Computed values

| Compound | Symmetry | Case | Method | Remark | Result |
|---|---|---|---|---|---|
| Ir(111)-(2×2) with 0.25 ML of O in fcc sites | - | surface O atom (bonded to 3 Ir, and to Ga of the adsorbate; level with the adsorbate-free surface's top heavy atom) beside intact adsorbed GaEt3, coverage 0.98 per nm² | r2SCAN on r2SCAN+rVV10 geometries | at best metastable, as a reacted form is lower | ground-state partial charge on O from Bader analysis -0.95 e; Q_Bader of O (final state, incl. core-hole charge) -0.71 e |
| reaction NiCp(NO)* → Ni(cyclo[CCHCHCHCH])(NO)* + H* on Ni(111) | - | - | r2SCAN+rVV10//rev-vdW-DF2 | this method puts whole depositions too far uphill; a ligand is bound by another atom than usual | surface reaction energy ΔE, each adsorbate in its own cell -0.47 eV |
| Li–N pair (neutral atoms, isolated) | - | lowest electronic state found, relative to the separate atoms | scalar-relativistic PBE0 | not checked against measurements | interatomic potential at 1.2 Å 1.918 eV; interatomic potential at 1.3 Å 0.364 eV; interatomic potential at 1.4 Å -0.576 eV; interatomic potential at 1.5 Å -1.105 eV |
| O interstitial in amorphous InGaZnO4 | - | at a site where it rests at charge 0 as a peroxide ion, with O bonded to Ga at 1.94 Å, In at 2.21 Å, and O bonded to In at 2.10 Å, Zn at 2.17 Å, Fermi level at the conduction band minimum, against ½O2 | HISS | a learned potential made the glass; not checked against measurements, and a related check on crystals missed; one site in one model | formation energy in charge state 0 0.89 eV; formation energy in charge state -2 -2.53 eV |
| hydroxylated monoclinic ZrO2(-111), with 4.5 bridging OH per nm² | - | reaction O-H* + RuCpEt(CO)2 → O-Ru(C5H5)(CO)2* + C2H6 (RuCpEt(CO)2 = dicarbonyl(cyclopentadienyl)(ethyl)ruthenium), 1.33 nm² cell | HSE06-D3(BJ)//r2SCAN+rVV10 | not checked against measurements | reaction energy with the products still adsorbed, referenced to the separated reactants -1.27 eV; ΔE_rxn (separated reactants → separated products) -0.92 eV; energy required to desorb the gaseous product 0.35 eV |
| wurtzite AlN | P63mc | Bi on Al's site, charge +2, no free-carrier scattering, averaged over directions | r2SCAN + T-matrix and Boltzmann transport | this method missed its lab check on dopants that give free carriers; the defect's scattering is probably a little low | defect density required to reduce the lattice thermal conductivity by 10% at 300 K 1.2e+18 per cm³; defect density required to reduce the lattice thermal conductivity by 50% at 300 K 3.3e+19 per cm³ |
| amorphous Si28B6P4O75 (BPSG, 3 B : 2 P : 14 Si) | - | one H2 molecule, at one cell's lowest site, centred 2.75 Å from the nearest atom of the undisturbed glass, closest contact H to O 2.51 Å, at rest | r2SCAN+rVV10 | the glass is a bond-switching model | sum of the net Bader charges of the molecule's atoms 0.00 e; bond distance within the molecule 0.749 angstrom; maximum host-atom displacement 0.08 angstrom; deformation energy of the glass 0.00 eV |
| Ru(0001)-(2×2) with 0.25 ML of O in hcp sites | - | surface Ru atom (bonded to H, O and 9 Ru; 1.1 Å below the adsorbate-free surface's top heavy atom; one of 2 alike) beside reacted SiH2Cl2 (split into ClHSi (on O and Ru), H (on Ru) and Cl (on Ru)), coverage 0.99 per nm² | r2SCAN on r2SCAN+rVV10 geometries | other products may be lower | ground-state partial charge on Ru from Bader analysis 0.29 e; Q_Bader of Ru (final state, incl. core-hole charge) -0.03 e |